ordered Mg0.2Zn0.8Te0.8Se0.2 [I-4] by DFT (r2SCAN) → orientationally averaged effective hole mass (harmonic average) 0.282 m_0, highest Γ-point phonon frequency of the simulation cell 259.9 cm^-1, energy relative to the composition-weighted average of MgZn4Se5 and MgZn4Te5 in their I-4 forms 19.58 meV atom⁻¹
MnPd2O6 [P-31m] by DFT (PBEsol) → orientationally averaged effective hole mass (harmonic average) 3.235 m_0, largest local spin magnetic moment μ_spin 2.880 μ_B
Ba4H4ICl3 [I4mm] by DFT (r2SCAN) → orientationally averaged effective hole mass (harmonic average) 1.109 m_0
CsRbLiBi [P21/m] by WC (remark: doubtful) → orientationally averaged effective hole mass (harmonic average) 2.040 m_0
NaLi2F3 [Immm] by DFT (r2SCAN) (remark: doubtful) → orientationally averaged effective hole mass (harmonic average) 2.398 m_0
Pb5HgSe3Te3 [P3m1] by DFT (r2SCAN) → orientationally averaged effective hole mass (harmonic average) 0.309 m_0
ZnPSeS2 [C2/m] by rVV10 → orientationally averaged effective hole mass (harmonic average) 0.655 m_0, arithmetic mean of the Voigt and Reuss shear moduli 14.34 GPa, VRH-averaged elastic modulus E 37.46 GPa, VRH Poisson's ratio 0.306
SrCu2Se2 [P-3m1] by DFT (LDA) → orientationally averaged effective hole mass (harmonic average) 0.190 m_0
Al4GaP3Se3 [Pmm2] by HSEsol → orientationally averaged effective hole mass (harmonic average) 0.734 m_0, arithmetic mean of the Voigt and Reuss shear moduli 34.58 GPa, VRH-averaged elastic modulus E 87.33 GPa, highest Γ-point phonon frequency of the simulation cell 467.2 cm^-1, energy relative to the composition-weighted average of Ga5P3Se3 and Al5P3Se3 in their Pmm2 forms -9.795 meV atom⁻¹, VRH Poisson's ratio 0.263
Nb3VO10 [Pm] by r2SCAN+D3(BJ) → orientationally averaged effective hole mass (harmonic average) 2.120 m_0, highest Γ-point phonon frequency of the simulation cell 990.9 cm^-1
YClIBr [C2] by rVV10 → orientationally averaged effective hole mass (harmonic average) 1.218 m_0, arithmetic mean of the Voigt and Reuss shear moduli 4.96 GPa, VRH-averaged elastic modulus E 12.99 GPa, highest Γ-point phonon frequency of the simulation cell 250.2 cm^-1, energy relative to the composition-weighted average of YClBr2 and YClI2 in their C2/m forms 3.129 meV atom⁻¹, VRH Poisson's ratio 0.310
cubic perovskite BaSiO3 [Pm-3m] by MS-PBEl (remark: doubtful) → orientationally averaged effective hole mass (harmonic average) 0.936 m_0
Al4P2AsSb [P3m1] by DFT (LDA) → orientationally averaged effective hole mass (harmonic average) 0.273 m_0
FrRbAg2TeSe [C2/m] by r2SCAN+D4+SOC → orientationally averaged effective hole mass (harmonic average) 0.150 m_0
LiFeBr4 [I-4] by DFT (PBEsol) → orientationally averaged effective hole mass (harmonic average) 1.234 m_0, arithmetic mean of the Voigt and Reuss shear moduli 3.21 GPa, VRH-averaged elastic modulus E 8.11 GPa, elastic tensor component C11 8.55 GPa, elastic tensor component C12 2.02 GPa, elastic tensor component C13 5.72 GPa
NaTlZnS2 [C2/m] by DFT (PBEsol) → orientationally averaged effective hole mass (harmonic average) 0.401 m_0, arithmetic mean of the Voigt and Reuss shear moduli 9.79 GPa, VRH-averaged elastic modulus E 25.97 GPa, VRH Poisson's ratio 0.326, longitudinal acoustic velocity (polycrystalline average) 2.737 km s⁻¹
Ca4TaNbN6 [C2] by r2SCAN+rVV10 → orientationally averaged effective hole mass (harmonic average) 0.567 m_0
Ag2GaScS4 [I-4] by DFT (r2SCAN) → orientationally averaged effective hole mass (harmonic average) 2.157 m_0
SrHgC2O6 [R-3] by DFT (r2SCAN) → orientationally averaged effective hole mass (harmonic average) 2.008 m_0
CdHgBe5S7 [R3m] by DFT (r2SCAN) → orientationally averaged effective hole mass (harmonic average) 0.777 m_0
MgCd2Zn5Te8 [P3m1] by DFT (r2SCAN) (remark: doubtful: two programs disagree under PBEsol) → orientationally averaged effective hole mass (harmonic average) 0.346 m_0
K2Li2SnSe4 [C2/m] by DFT (r2SCAN) (remark: doubtful) → orientationally averaged effective hole mass (harmonic average) 0.724 m_0
As3PS6 [Pm] by r2SCAN+D3(BJ) → orientationally averaged effective hole mass (harmonic average) 0.564 m_0
YScBi2O8 [P2] by DFT (PBEsol) (remark: doubtful) → orientationally averaged effective hole mass (harmonic average) 2.649 m_0
ordered CsVBr2.5Cl0.5 [Amm2] by r2SCAN+rVV10 (remark: not the ground state; doubtful) → orientationally averaged effective hole mass (harmonic average) 2.764 m_0
NaSr2AcTe3Se [Pm] by DFT (r2SCAN) → orientationally averaged effective hole mass (harmonic average) 0.569 m_0, highest Γ-point phonon frequency of the simulation cell 157.0 cm^-1, energy relative to the composition-weighted average of NaSr2AcTe4 and NaSr2AcSe4 in their P2/m forms 5.331 meV atom⁻¹
CdZn3STe3 [Amm2] by hybrid DFT (HSE06) → orientationally averaged effective hole mass (harmonic average) 0.257 m_0
Cs2AlH5 [P4/mmm] by DFT (r2SCAN) → orientationally averaged effective hole mass (harmonic average) 1.007 m_0
SrPbSe2 [R-3m] by HLE17 → orientationally averaged effective hole mass (harmonic average) 0.465 m_0
BaSnN2 [I-42d] by DFT (r2SCAN) → orientationally averaged effective hole mass (harmonic average) 1.361 m_0
HfZr3Br8 [R3m] by rev-vdW-DF2 → orientationally averaged effective hole mass (harmonic average) 0.591 m_0
CaAgGaTe3 [Cm] by HLE16 (remark: doubtful) → orientationally averaged effective hole mass (harmonic average) 0.782 m_0